Calculated properties

We ran PET-OMAD-S (machine-learned potential) on an Al atom occupying an In lattice site (Al<sub>In</sub>) (next to 6 Au and 4 Cu) in Au<sub>3</sub>CuIn<sub>2</sub> [P4mm] (1 in 8) and found that its ΔE<sub>sub</sub> is -0.59 eV. We ran HSE06 hybrid DFT on an In atom occupying an Al lattice site (In<sub>Al</sub>) (site 7 of 7) in Al<sub>7</sub>As<sub>5</sub>Sb<sub>2</sub> [R3m] (1 in 21) and found that its computed highest occupied to lowest unoccupied eigenvalue gap is 1.168 eV. We ran PET-MAD-S 1.6 (machine-learned potential) on a Pt atom occupying a Nb lattice site (Pt<sub>Nb</sub>) in AlB2-type niobium diboride [P6/mmm] (1 in 8) (remark: doubtful) and found that its ΔE<sub>sub</sub> is 3.76 eV. We ran r2SCAN+D3(BJ) on neutral Ga on the Al site (Ga<sub>Al</sub>) in InGa<sub>4</sub>AlAs<sub>6</sub> [Pm] (48-atom cell, from the pure elements) and found that its ΔE<sub>f</sub> is 0.31 eV. We ran optB86b-vdW on a Be atom occupying a Ge lattice site (Be<sub>Ge</sub>) in Hf<sub>3</sub>Ge<sub>2</sub> [P4/mbm] (1 in 12) (remark: doubtful: it includes the strain energy of another functional's geometry) and found that its ΔE<sub>sub</sub> is 1.39 eV. When the La<sub>5</sub>AgIn<sub>4</sub> (110) surface [P4/mmm] (10.4 Å film) is calculated with HSE06 hybrid DFT, the workfunction is 2.87 eV. We ran r2SCAN meta-GGA on the (100) surface of Zr2Rh2Au [P4/mbm] (11.0 Å film) and found that its ⟨d<sub>NN</sub>⟩ is 2.711 Å, its separation of the film's two opposite outermost atomic planes is 10.04 Å and its minimum interatomic distance is 2.635 Å. We ran WC on the Au<sub>2</sub>AgIn<sub>2</sub> (100) surface [Pmmn] (9.2 Å film) and found that its DOS within ~0.2 eV of E<sub>F</sub> is 0.340 states/eV per atom.